Calculated properties

RPA, on RPBE's structures gives the (001) MoScB2 surface (Amm2, no. 38) a RPA adsorption energy of CO of -2.46 eV. RPA, on RPBE's structures predicts that the (112) Al6TaTi surface (P4/mmm, no. 123) has a RPA adsorption energy of CO of -1.60 eV.